Computed values

Task: estimate the SevenNet-0 (machine-learned potential) result for La3Rh2In3 in P-62m.
Answer: E_f -0.70 eV atom⁻¹

Q: What does HSE06 hybrid DFT give for a Zr-on-Nb substitution (Zr_Nb) in Ti3Ta4NbC4 in P3m1 (1 in 4) (remark: doubtful: it includes the strain energy of another functional's geometry)?
A: The ΔE_sub is 0.32 eV.

Q: What does r2SCAN meta-GGA give for a neutral vacant Ru site (Va_Ru) (8-fold site) in Hf3Ru4Al in R-3m (32-atom cell, from the pure elements)?
A: The defect formation energy is 2.24 eV.

Task: estimate the HSE06 hybrid DFT result for a neutral O interstitial in SnGeSe2 in P21/c (32-atom cell, from the pure elements) (remark: doubtful: it includes the strain energy of another functional's geometry).
Answer: defect formation energy -1.03 eV

Q: What does HSE06 hybrid DFT give for a (110)-oriented LaNi2GeSb surface in P4/nmm (6.4 Å film)?
A: The vacuum work function is 3.91 eV.

Q: What does HSE06 hybrid DFT give for a (001)-oriented RhIn4 surface in P4/mmm (17.9 Å film)?
A: The calculated band-gap energy is 0.00 eV.

Task: estimate the DFT (PBEsol) result for Mg7PbGe4 in Cm (far pair) (remark: doubtful: the cells may differ in a second way, such as a distortion that only some of them made, so their differences needn't come from the stated change).
Answer: defect pairing energy (negative when pairing is favourable) -0.733 eV

Task: estimate the DFT (PBEsol) result for Y substituting for Ti in Ti3Ni4 in R-3 (1 in 12).
Answer: density of electronic states g(E) within roughly 0.4 eV on either side of the Fermi level 0.843 states/eV per atom

Task: estimate the DFT (PBEsol) result for a (101) film of CaCu4Zn2 (about 8 Å thick (on the ordered crystal's own axes)).
Answer: vacuum work function 4.46 eV

Task: estimate the r2SCAN-L result for a Mo-on-Nb substitution (Mo_Nb) in NbPt5Pd2 in I4/mmm (1 in 5).
Answer: density of electronic states g(E) within roughly 0.4 eV on either side of the Fermi level 0.963 states/eV per atom

Task: estimate the HISS result for the (110) surface of YAg2In in Fm-3m (4.9 Å film).
Answer: density of electronic states g(E) within roughly 0.2 eV on either side of the Fermi level 0.368 states/eV per atom

Task: estimate the HSEsol result for ordered Hf0.5Zr0.5SiO4 in I-4m2.
Answer: optical transition energy (median) 11.86 eV